DFT results

When RhV3O9 [C2/c, #15] is calculated with r2SCAN shifted to the HSE06 gap, the long-wavelength limit of the optical refractive index n∞ is 2.30, the optical dielectric constant is 5.30, the index of refraction at 589 nm is 2.53, the long-wavelength Δn is 0.046, the double refraction for 589 nm light is 0.079 and the photon energy at which the direct absorption coefficient reaches 1 μm⁻¹ is 2.42 eV.